When NiAl (R-3m) (+1.6% biaxial strain in the (0001) plane) is calculated with GGA-PBE, the strain normal to the (0001) plane is -0.812 %.